First-principles data

Task: estimate the HSE result for B2GaIn4P7 (Imm2) (ε_biax = +3% in the (010) plane, all other strains zero).
Answer: theoretical band gap 1.14 eV

Q: What does MACE-MPA-0 (machine-learned potential) give for PdSiY2 (P21/m)?
A: The energy of formation is -0.85 eV per atom.